First-principles data

TaV<sub>2</sub>Si<sub>6</sub> in No. 21, +3% biaxial strain in the (001) plane / PET-MAD-S 1.6 (machine-learned potential) / mean atomic volume 14 Å^3/atom